Simulation summary

compound	functional	remark	valence band discontinuity ΔE$_v$ (positive if higher in KTbS$_2$) [eV]	conduction band discontinuity ΔE$_c$ (positive if higher in KTbS$_2$) [eV]
cubic CdSe(110) covered by KTbS$_2$(10$\bar{1}$4)	r2SCAN+rVV10 with HSE06 band edges	4f levels left out	-0.35	1.40